MnFeAl3 (Cmcm, No. 63)
functional: PBEsol+DMFT
largest long-lived d-shell local moment in the paramagnetic state: 1.377 μ_B
maximum equal-time d-shell moment: 2.203 μ_B
ratio of the quasiparticle effective mass to the band mass: 2.296

TiMo5 (Cmmm)
functional: HSE06
density of states within about 0.2 eV of the Fermi energy: 0.407 states/eV per atom

CsIn4Cl5 (I4/m, No. 87)
functional: LAK
computed bandgap: 2.42 eV

Sr2Sn4SbAs3 (Cm)
functional: r²SCAN
ω_max(Γ) of the simulation cell: 184.8 cm-1
enthalpy of mixing ΔH_mix from the R-3m end members SrSn2Sb2 and SrSn2As2: 10.70 meV per atom

Al3NPAs (Imm2, No. 44)
functional: LAK
conduction-band effective mass: 0.25 m0

ordered NbS0.5Se1.5 (P3m1, No. 156)
functional: rVV10
c33: 51.35 GPa
c44: 13.38 GPa
Poisson's ratio νH in the Hill approximation: 0.261

ordered Cd0.5Hg0.5Se (R3m, No. 160)
functional: r2SCAN+rVV10
mass density: 6.586 g cm⁻³
average nearest-neighbor distance: 2.576 angstrom
lattice parameter a: 4.401 angstrom
lattice parameter c: 21.24 angstrom
average Cd-site bond length (4 nearest neighbors): 2.763 angstrom

MoAs (P-6m2, No. 187)
functional: PBEsol+DMFT
largest long-lived d-shell local moment in the paramagnetic state: 0.095 μ_B
maximum equal-time d-shell moment: 1.748 μ_B
ratio of the quasiparticle effective mass to the band mass: 1.109

AgHg2GaS4 (I-42m, No. 121), +1% equibiaxial strain in (001)
functional: r²SCAN
elastic strain energy: 0.698 meV per atom
mean in-plane normal stress in the tension-positive convention: 0.470 GPa

La4N2O3 (C2/m, No. 12)
functional: r2SCAN+D3(BJ)-ATM
remark: doubtful: it includes the strain energy of another functional's geometry
E_form: -2.66 eV per atom

K2GeSeTe (P21/m, No. 11)
functional: PBEsol
conduction-band effective mass: 0.30 m0

Ga5N4P (Imm2, No. 44)
functional: PET-MAD-S 1.6 (machine-learned potential)
Voigt–Reuss–Hill shear modulus: 87.47 GPa
E_Hill: 220.8 GPa
Poisson's ratio νH in the Hill approximation: 0.262
Vickers hardness predicted by an empirical model: 13.21 GPa
polycrystalline longitudinal elastic wave velocity vl: 6.930 km s⁻¹
S-wave velocity of the polycrystalline material: 3.934 km s⁻¹

ordered Cs0.5K0.5BeBr3 (Cm, No. 8), -0.75% equibiaxial strain in (100)
functional: PBEsol
remark: without LO-TO splitting
highest optical phonon frequency at Γ: 545 cm-1

NiB (Cmcm, No. 63)
functional: PBEsol
density of states within about 0.2 eV of the Fermi energy: 0.282 states/eV per atom
mean magnitude of the group velocity on the Fermi surface: 4.839 10⁵ m/s
Voigt–Reuss–Hill shear modulus: 117.2 GPa
E_Hill: 308.9 GPa
Poisson's ratio νH in the Hill approximation: 0.318
polycrystalline longitudinal elastic wave velocity vl: 7.727 km s⁻¹

Nb2W3Cr4 (P-3m1, No. 164)
functional: HSE12s
computed bandgap: 0.00 eV

LaLu3S4F4 (Imm2)
functional: TASK
computed bandgap: 3.47 eV